{"formula": "orthorhombic Mo3VNb", "sg": "Cmcm", "xc": "DFT-PBEsol", "volume [Å³/atom]": 15.2}
{"formula": "TiTaMo4", "sg": "Cmmm", "case": "(100) surface, 6.7 Å film", "xc": "DFT-PBEsol", "surface energy [J/m2]": 3.06}
{"formula": "monoclinic Pt2Te3", "sg": "C2/m", "case": "lithium at the platinum position (next to 3 Pt and 3 Te), 1 in every 12 substituted", "xc": "vdW-DF-cx", "remark": "doubtful: it includes the strain energy of another functional's geometry", "substitution energy [eV]": 0.20}
{"formula": "monoclinic Os2O2Br3Cl", "sg": "C2", "xc": "r2SCAN+D3(BJ)", "formation energy [eV/atom]": -0.73}